| compound | system | functional | remark | result |
|---|---|---|---|---|
| bare zinc-blende ZnS(110) | surface Zn atom (bonded to 3 S, and to O of the adsorbate; 0.3 Å below the adsorbate-free surface's top heavy atom) beside intact adsorbed acetylacetone (enol), coverage 0.82 per nm² | HSE06 ΔSCF on r2SCAN+rVV10 geometries | its lab check passed, but had no case like this | Zn 2p3/2 relative binding energy (substrate line set to zero) -0.06 eV |
| (2×1)-reconstructed Ge(100) surface with each dimer atom capped by one H | Zn atom (in C2H5Zn; bonded to C, and to Ge of the surface) of the adsorbed product of the step Ge-H* + ZnEt2 → Ge-ZnEt* + C2H6, coverage 0.78 per nm² | PBEsol ΔSCF on r2SCAN+rVV10 geometries | not checked against measurements; the product may have lower forms | core-level Zn 2p3/2 binding-energy shift relative to Zn bonded to 2 C in gaseous ZnEt2 -1.42 eV |
| α-cristobalite SiO₂(101) surface with 2.4 OSi(CH3)3 and 2.4 OH groups per nm² | Zn atom (in a molecule with no bond to the surface; bonded to 2 C) of intact adsorbed ZnEt2, coverage 0.61 per nm² | PBEsol ΔSCF on r2SCAN+rVV10 geometries | not checked against measurements; one of several forms of this termination | core-level Zn 2p3/2 binding-energy shift relative to Zn bonded to 2 C in gaseous ZnEt2 -1.69 eV |
| pristine AlN(101̄0) | Zn atom (in C2H5Zn; bonded to C, and to N of the surface) of the adsorbed product of the step ZnEt2 → ZnEt* + Et*, coverage 1.08 per nm² | r2SCAN ΔSCF on r2SCAN+rVV10 geometries | not checked against measurements; the product may have lower forms | core-level Zn 2p3/2 binding-energy shift relative to Zn bonded to 2 C in gaseous ZnEt2 -0.88 eV; initial-state part of the Zn 2p3/2 shift (relative to Zn bonded to 2 C in gaseous ZnEt2) 0.61 eV; final-state (screening) part of the Zn 2p3/2 shift (relative to Zn bonded to 2 C in gaseous ZnEt2) -1.49 eV |
| (0001) face of wurtzite-structure ZnO after hydroxylation, carrying 5.6 OH bridges per nm² | Zn atom (in HOZn; bonded to O, and to 2 O of the surface) of the adsorbed product of the step O-ZnEt* + OH → O-Zn(OH)* + Et (earlier: ZnEt2 binds at O-H and loses Et as C2H6), coverage 0.92 per nm² | HSE06 ΔSCF on r2SCAN+rVV10 geometries | not checked against measurements; the slab has an unscreened polarization field; the product may have lower forms | core-level Zn 2p3/2 binding-energy shift relative to Zn bonded to 2 C in gaseous ZnEt2 -3.25 eV |
| chlorinated α-Al₂O₃(0001) surface with 5.1 nm⁻² terminal Cl and 5.1 nm⁻² bridging OH | Zn atom (in C2H5Zn; bonded to C, and to 2 O of the surface) of the adsorbed product of the step O-H* + ZnEt2 → O-ZnEt* + C2H6, coverage 0.73 per nm² | r2SCAN ΔSCF on r2SCAN+rVV10 geometries | not checked against measurements; the product may have lower forms | core-level Zn 2p3/2 binding-energy shift relative to Zn bonded to 2 C in gaseous ZnEt2 0.52 eV; initial-state part of the Zn 2p3/2 shift (relative to Zn bonded to 2 C in gaseous ZnEt2) 1.44 eV; final-state (screening) part of the Zn 2p3/2 shift (relative to Zn bonded to 2 C in gaseous ZnEt2) -0.92 eV |
| H/Si₀.₅Ge₀.₅(100)-(2×1) with two H per dimer, one on each atom | Zn atom (in CH3Zn; bonded to C, and to Ge of the surface) of reacted ZnMe2 (split into CH3Zn (on Ge) and CH3 (on Si)), coverage 0.82 per nm² | HSE06 ΔSCF on r2SCAN+rVV10 geometries | not checked against measurements; one random arrangement of the alloy; other products may be lower | core-level Zn 2p3/2 binding-energy shift (relative to Zn bonded to 2 C in gaseous ZnMe2) -1.36 eV |
| hydroxylated β-Ga₂O₃(010) (5.8 terminal OH/nm², 5.8 bridging OH/nm²) | Zn atom (in HOZn; bonded to O, and to 3 O of the surface) of the adsorbed product of the step O-ZnEt* + H2O → O-Zn(OH)* + C2H6 (earlier: ZnEt2 binds at O-H and loses Et as C2H6), coverage 0.73 per nm² | HSE06 ΔSCF on r2SCAN+rVV10 geometries | not checked against measurements; the product may have lower forms | core-level Zn 2p3/2 binding-energy shift relative to Zn bonded to 2 C in gaseous ZnEt2 -1.03 eV |